Within DFT (LDA), Ta3B2 (P4/mbm) is found to have a bulk modulus of 289 GPa.

Within derived from HSE06, and from the study of self-trapping (r2SCAN, with the carrier's self-interaction removed), with any spin-orbit correction, Ba2PN3 (Cmce, No. 64) is found to have a calculated band gap (including any spin-orbit correction) minus the self-trapped hole level depth of 1.92 eV.